{"formula": "wurtzite GaP", "sg": "P63mc", "case": "at 2 GPa", "xc": "r2SCAN meta-GGA", "remark": "doubtful", "electron effective mass [electron masses]": 0.32, "lab value": "GaP (F-43m): electron mass 0.25 m_e (n-type, cyclotron mass, B along [100], pulsed-field cyclotron resonance)"}